{"formula": "IrInO₄", "sg": "P2/c", "xc": "HSE06", "remark": "doubtful: a missing or small moment may come from starting with too little spin, or none", "density of states within about 0.4 eV of the Fermi energy [states/eV per atom]": 0.175}
{"formula": "Sc₄C₂F₃", "case": "freestanding sheet", "xc": "PBEsol", "density of states within about 0.4 eV of the Fermi energy [states/eV per atom]": 0.285}